DFT results

Rh5RuTi2 in I4/mmm | PET-OMAD-S (machine-learned potential) | B0 238 GPa
HgMg2S2Te in I-4m2 | PET-OMat-S (machine-learned potential) | B0 46 GPa